A tellurium dopant on an oxygen site (TeO) in monoclinic ZrO2 (space group P2_1/c) (charge +1, spin 1/2, on the O site with 3 Zr at a mean 2.09 Å, about C1 symmetry, nucleus: Zr with 6 O at 2.04 to 2.31 Å and 1 Te at 2.71 Å, 2.71 Å from the atom with the most spin) was studied in r2SCAN on HSE06 geometries (remark: this charge is never the stable one; the sign means little, as η is near 1), where its e²qQ/h (⁹¹Zr) equals 25.9 MHz.